Formula  Symmetry  System  Theory  Remark  Result
rhombohedral elemental antimony  R-3m  biaxial ε<sub>∥</sub> = -2%, (0001) plane  DFT-r2SCAN  -  direction-averaged Drude plasma frequency 2.461 eV; free-carrier plasma energy in the ab plane 2.506 eV; ω<sub>p</sub> ∥ c 2.369 eV; ρ × λ (directional average) 60.56 10⁻¹⁶ Ω m²; resistivity–mean free path product in the basal plane 62.48 10⁻¹⁶ Ω m²; bulk resistivity × MFP, c direction 57.04 10⁻¹⁶ Ω m²
D022 TaAl3  I4/mmm  -3.6% biaxial strain in the (110) plane, other dimensions held  DFT-PBEsol  doubtful  direction-averaged Drude plasma frequency 1.902 eV
Pd<sub>2</sub>Ag<sub>3</sub>  P-3m1  -  DFT-PBEsol  -  direction-averaged Drude plasma frequency 4.750 eV; free-carrier plasma energy in the ab plane 4.341 eV; ω<sub>p</sub> ∥ c 5.477 eV; ρ × λ (directional average) 15.38 10⁻¹⁶ Ω m²; resistivity–mean free path product in the basal plane 16.13 10⁻¹⁶ Ω m²; bulk resistivity × MFP, c direction 14.08 10⁻¹⁶ Ω m²
Na<sub>2</sub>In  I4/mcm  -  DFT-r2SCAN  -  direction-averaged Drude plasma frequency 5.558 eV; free-carrier plasma energy in the ab plane 3.564 eV; ω<sub>p</sub> ∥ c 8.202 eV; ρ × λ (directional average) 16.33 10⁻¹⁶ Ω m²; resistivity–mean free path product in the basal plane 32.98 10⁻¹⁶ Ω m²; bulk resistivity × MFP, c direction 8.124 10⁻¹⁶ Ω m²